With r2SCAN+D3(BJ)-ATM, we obtain for carbon disulphide [Pnma, orthorhombic] a theoretical band gap of 3.11 eV.